Crystal	Space group	System	expt.	Method	Remark	Result
SnGe<sub>4</sub>STe<sub>4</sub>	R3m	(11-20) surface plane, 8.4 Å thin film	-	PBE	-	electron affinity 4.0 eV
Ge4CSi3	P3m1	-	-	SevenNet-0 (machine-learned potential)	doubtful: it relaxed to a cell whose proportions differ from the given one's by over 8%	formation energy 0.3 eV/atom
B33 NiZr	Cmcm	(001) surface plane, 6.1 Å thin film	-	PBEsol	doubtful: it includes the strain energy of another functional's geometry	surface energy 2.4 J/m2
NbVC<sub>2</sub>	R-3m	neutral Nb vacancy defect, 28-site supercell	-	r2SCAN	-	density of states within about 0.4 eV of the Fermi level 0.370 states/eV per atom
NaLiNb2O6	R3	Hf substituting for Nb (site 1 of 2), 1 in 8	-	PBE	-	lattice constant a 5.416 Å; lattice constant c 14.05 Å; mean distance from the doped site to its 3 nearest neighbours 2.042 Å; change in volume per atom 1.164 %
CoFe<sub>4</sub>	I4/mmm	(001) surface plane, 21.4 Å thin film	-	PBE	-	surface energy 2.6 J/m2
SnSrS<sub>2</sub>	P2<sub>1</sub>/c	(010) surface plane, 17.5 Å thin film	-	HSE06@PBE	-	computed smallest direct gap 2.213 eV
Fe<sub>2</sub>AsCl	P4mm	sheet, 1-layer	-	PBE+D3(BJ)	-	formation energy 0.0 eV/atom
AlNi	-	(110) film, ~14 Å thick	-	LDA	-	work function 4.8 eV
B1 MgSe	-	-	-	revTPSS	-	volume 21 Å³/atom
BaClBr	P4/nmm	-	-	PBE0@PBE	-	computed band gap 6.4 eV
TiZrHfGeO<sub>8</sub>	P2	-	-	HSE06	doubtful: it includes the strain energy of another functional's geometry	energy of mixing from HfZrTi2O8 and HfZrGe2O8 in the P2 structure -2.300 meV/atom
Ti<sub>2</sub>ZrHf<sub>2</sub>N<sub>5</sub>	R-3m	C atom occupying a N lattice site (next to 6 Hf), with 5% carbon	-	PBEsol	-	lattice constant a 3.125 Å; lattice constant c 37.94 Å; mean distance from the doped site to its 6 nearest neighbours 2.234 Å; change in volume per atom 0.407 %
Zn<sub>4</sub>MgO<sub>5</sub>	C2/m	-	-	LDA	doubtful: it includes the strain energy of another functional's geometry	formation energy -2.0 eV/atom
WZrN<sub>2</sub>O<sub>2</sub>	Pc	-	-	PBE	-	shortest distance between two atoms 1.920 Å
CuAuGe<sub>2</sub>	P-3m1	(10-10) surface plane, 3.4 Å thin film	-	PET-OMAD-S (machine-learned potential)	-	surface energy 0.7 J/m2
vulcanite (CuTe)	Pmmn	-	-	PBE+D3	-	density of states within about 0.2 eV of the Fermi level 0.384 states/eV per atom; mean Fermi velocity 6.706 10⁵ m/s
MgSiAs2O8	Amm2	neutral As vacancy (site 1 of 2), 24-atom cell	-	r2SCAN+D3(BJ)	-	net spin moment of the cell 3 μB; largest spin moment on one atom 0.805 μB
Mo<sub>4</sub>Nb<sub>3</sub>	C2/m	(110) surface plane, 13.1 Å thin film	-	PBE	-	work function 4.1 eV
Sn<sub>3</sub>SiGe<sub>2</sub>C<sub>6</sub>	Cm	(010) surface plane, 10.2 Å thin film	-	PBE	-	ionization energy 5.0 eV
WO3	Cmmm	neutral Cu interstitial, under +0.75% of biaxial strain in the (110) plane, 32-atom cell	undoped WO3 (phase not stated): band gap = 2.8 eV (orthorhombic)	r2SCAN0	-	computed widest gap near the Fermi level 0.870 eV; computed gap between filled and empty levels 0.000 eV; net spin moment of the cell 1 μB; largest spin moment on one atom 0.190 μB
PdSn	Pnma	(001) surface, 12.6 Å film	-	PET-OMAD-S (machine-learned potential)	-	surface energy 1.0 J/m2
B4As3Sb	Cm	-	-	r2SCAN	-	lattice constant a 11.50 Å; lattice constant b 3.469 Å; lattice constant c 6.019 Å; β of the conventional cell 99.98 °
GaNaSe<sub>2</sub>	I4/mcm	(101) surface plane, 4.9 Å thin film	-	optB88-vdW	-	electron affinity 2.4 eV